Computed values

Task: estimate the hybrid DFT (HSE06) result for Sc substituting for Ca in CaPt3Al2 in P6/mmm (25% Sc) (remark: doubtful).
Answer: N(E) within ~0.4 eV of EF 0.270 states/eV per atom

Task: estimate the DFT (r2SCAN) result for a neutral tin-on-gold antisite (Sn_Au) (site 3 of 4) in Au₉Ag₂Sn in P4/mmm, tetragonal (cell size N_atoms = 24).
Answer: N(E) within ~0.4 eV of EF 0.288 states/eV per atom

Q: What does DFT (r2SCAN) give for tantalum on the vanadium site (Ta_V) in V₃Te in Pm3̄n, cubic (1 in every 24 substituted)?
A: The N(E) within ~0.4 eV of EF is 0.609 states/eV per atom.

Q: What does DFT-PBEsol give for Sc₆As₃Sb₂Bi in C2/m, monoclinic?
A: The N(E) within ~0.4 eV of EF is 0.250 states/eV per atom.

Q: What does hybrid DFT (HSE06) give for N substituting for C (site 1 of 3) in ZrTi5C6 in P-3m1 (1 in 24)?
A: The N(E) within ~0.4 eV of EF is 0.110 states/eV per atom.

Task: estimate the hybrid DFT (HSE06) result for indium on the zinc site (In_Zn) (6-fold site) in Nb₆Zn₇ in R3̄m, rhombohedral (1 in every 28 substituted).
Answer: N(E) within ~0.4 eV of EF 0.415 states/eV per atom

Task: estimate the DFT-PBEsol result for a neutral hydrogen interstitial defect (Hᵢ) in La₂CoZnBi in P4/mmm, tetragonal (cell size N_atoms = 30).
Answer: N(E) within ~0.4 eV of EF 0.408 states/eV per atom

Q: What does DFT-PBEsol give for TaNiSi in P-62m?
A: The N(E) within ~0.4 eV of EF is 0.677 states/eV per atom.

Task: estimate the DFT (LDA) result for Heusler HfNi₂Al.
Answer: N(E) within ~0.4 eV of EF 0.652 states/eV per atom

Q: What does DFT-PBEsol give for a neutral Sb vacancy (5-fold site) in Sr2MgPd4Sb3 in P-4m2 (30-atom cell)?
A: The N(E) within ~0.4 eV of EF is 0.460 states/eV per atom.

Q: What does rev-vdW-DF2 give for a neutral gallium vacancy (V_Ga) (9-fold site) in Lu₅Ga₃O in Fmmm, orthorhombic (cell size N_atoms = 36)?
A: The N(E) within ~0.4 eV of EF is 0.616 states/eV per atom.

Task: estimate the DFT-PBEsol result for a neutral Ir-on-Ti antisite in Ti2IrAl3 in P63/mmc (36-atom cell).
Answer: N(E) within ~0.4 eV of EF 0.836 states/eV per atom, M_tot per cell 0.000 μ_B and largest on-site spin moment 0.000 μ_B

Task: estimate the DFT (r2SCAN) result for a neutral rhodium-on-aluminum antisite (Rh_Al) (next to 6 Al, 3 Co, 1 Cu and 1 Rh) in RhCoCu₂Al₆ in P3m1, trigonal (cell size N_atoms = 30).
Answer: N(E) within ~0.4 eV of EF 0.426 states/eV per atom

Q: What does PBEsol+D3 give for indium on the boron site (In_B) (next to 2 C) in boron carbide (B₁₃C₂) (1 in every 26 substituted)?
A: The N(E) within ~0.4 eV of EF is 0.124 states/eV per atom.

Task: estimate the DFT-PBEsol result for a neutral Fe vacancy in Ba3Fe2BiO9 in P-3m1 (30-atom cell).
Answer: N(E) within ~0.4 eV of EF 0.325 states/eV per atom, spin polarization near the Fermi level 20.54 %, M_tot per cell 10.06 μ_B and largest on-site spin moment 2.666 μ_B

Q: What does optPBE-vdW give for MoRh₃Al₂ in P4/mmm, tetragonal?
A: The N(E) within ~0.4 eV of EF is 0.458 states/eV per atom.

Q: What does rSCAN give for SrAgAl₆ in P4/mmm, tetragonal?
A: The N(E) within ~0.4 eV of EF is 0.250 states/eV per atom.

Q: What does hybrid DFT (HSE06) give for copper on the magnesium site (Cu_Mg) in hexagonal magnesium diboride (Cu doping level: 4.17%) (remark: doubtful: the k-mesh, or the interpolation on it, may be too coarse)?
A: The N(E) within ~0.4 eV of EF is 0.176 states/eV per atom.

Task: estimate the DFT (r2SCAN) result for gold on the iridium site (Au_Ir) (next to 1 Cr and 11 Ir) in CrIr₈ in I4/mmm, tetragonal (1 in every 24 substituted).
Answer: N(E) within ~0.4 eV of EF 0.809 states/eV per atom

Task: estimate the hybrid DFT (HSE06) result for a neutral lanthanum-on-silver antisite (La_Ag) in LaAgIn₅ in P4/mmm, tetragonal (cell size N_atoms = 28).
Answer: N(E) within ~0.4 eV of EF 0.414 states/eV per atom

Q: What does DFT (LDA) give for a neutral ruthenium vacancy (V_Ru) in RuCuCo₂Al₄ in I4/mmm, tetragonal (cell size N_atoms = 32)?
A: The N(E) within ~0.4 eV of EF is 0.432 states/eV per atom.

Task: estimate the DFT (LDA) result for Nb substituting for W in TaWS4 in P-6m2 (1 in 4).
Answer: N(E) within ~0.4 eV of EF 0.468 states/eV per atom

Task: estimate the hybrid DFT (HSE06) result for a neutral Sn vacancy in IrSn4 in C2/m (30-atom cell).
Answer: N(E) within ~0.4 eV of EF 0.336 states/eV per atom

Task: estimate the DFT-PBEsol result for tungsten on the scandium site (W_Sc) (next to 3 As, 2 S and 1 Sb) in Sc₆SbAs₃S₂ in P1̄, triclinic (1 in every 18 substituted) (remark: doubtful: this method may have relaxed the cell to another structure than the given one).
Answer: N(E) within ~0.4 eV of EF 0.353 states/eV per atom